{"formula": "MgSc3Fe8", "sg": "R3m, #160", "case": "neutral Mg_{Sc} defect (next to 12 Fe, 1 Mg and 3 Sc), supercell of 36 atoms", "xc": "PBEsol", "electronic density of states near the Fermi level (within about 0.4 eV) [states/eV per atom]": 0.913, "degree of spin polarisation around EF [%]": -3.63, "net magnetic moment of the simulation cell (spin only) [μB]": 31.36, "maximum local spin moment [μB]": 1.625}
{"formula": "La4PtSeS2", "sg": "P2/m, #10", "case": "P_{Se} defect, sublattice concentration 1/4", "xc": "PET-OMat-S (machine-learned potential)", "substitution energy [eV]": 0.7}
{"formula": "La2PdIn2(110) surface", "sg": "C2/m, #12", "case": "11.2 Å thick", "xc": "r2SCAN+SOC", "electronic density of states near the Fermi level (within about 0.2 eV) [states/eV per atom]": 0.776}
{"formula": "ordered GaTe0.5S0.5", "case": "neutral S_{Te} defect in a sheet, supercell of 32 atoms", "xc": "r2SCAN+D3(BJ)-ATM", "calculated largest gap near EF [eV]": 1.716, "calculated energy separation between the highest filled and lowest empty states [eV]": 1.716}
{"formula": "Cd9Se3Te5S", "sg": "P31m", "case": "close pair", "xc": "B1WC", "remark": "doubtful: it includes the strain energy of another functional's geometry", "pair interaction energy (negative = attractive) [eV]": 0.109}
{"formula": "W4Mo", "sg": "I4/m", "xc": "HSE06", "remark": "doubtful: it includes the strain energy of another functional's geometry", "ΔEf [eV per atom]": 0.0}
{"formula": "IrInO4", "sg": "P2/c, #13", "case": "neutral In_{Ir} defect, supercell of 24 atoms", "xc": "vdW-DF2", "electronic density of states near the Fermi level (within about 0.4 eV) [states/eV per atom]": 0.589}
{"formula": "CaAgBi(10-10) surface", "sg": "P63mc, #186", "case": "12.5 Å thick", "xc": "PBEsol", "ionization potential [eV]": 4.1}
{"formula": "chalcopyrite AGSe", "case": "Hg_{Ag} defect, with 10% mercury", "xc": "PBEsol", "calculated energy separation between the highest filled and lowest empty states [eV]": 0.000}
{"formula": "Sr4Ag(010) surface", "sg": "Fdd2, #43", "case": "7.5 Å thick", "xc": "EV93", "WF [eV]": 2.3}
{"formula": "Pd12Au3Sb", "sg": "P4/mmm, #123", "case": "In_{Au} defect (site 1 of 2), sublattice concentration 1/6", "xc": "PBEsol", "electronic density of states near the Fermi level (within about 0.4 eV) [states/eV per atom]": 0.951}
{"formula": "Pd2Au2Al", "sg": "I4/mmm, #139", "xc": "r2SCAN", "cell volume per atom [Å³ per atom]": 16}